Calculated properties

- cubic zinc-blende AlN with 50% of the cations substituted by Ga, 0 GPa, Al₂₄Ga₂₄N₄₈ quasirandom supercell, single configuration: LDA a 4.399 Å
- Al(N(CH₃)₂)3(ad) + TiI₄(ad) → Al(N(CH₃)₂)3I(ad) + TiI₃(ad) on γ-TiAl(110) (Al-terminated): rev-vdW-DF2 (remark: this method puts whole depositions too far uphill; an adsorbed state has a lower form, perhaps behind a barrier) ΔrE for separately adsorbed species -1.31 eV
- hydroxylated β-Ga₂O₃(010) slab with initial terminal and bridging OH densities of 5.8 and 5.8 nm⁻², respectively, and F in place of 0.7 OH per nm², reaction OH(surface) + 1/2 F2(g) → F(surface) + 1/2 O2(g) + 1/2 H2(g), 1.37 nm² slab cell: r2SCAN+rVV10 (remark: not checked against measurements) mean reaction energy between zero coverage and this coverage -0.77 eV
- clean NiAl(110) surface, MoCl5 adsorbed on a full inhibitor layer of aniline (bound by aniline → C6H6N* + ½ H2; 4.3 per nm²), less one molecule per cell,, in-plane cell area 0.92 nm²: r2SCAN+rVV10 (remark: the inhibitors move aside, over an unknown barrier) shortest chlorine–aluminum distance, from the molecule to the surface 2.31 Å, h(Mo) of the precursor above the uppermost heavy atom of the unperturbed layer -3.1 Å, adsorbate net charge from Bader analysis -1.86 e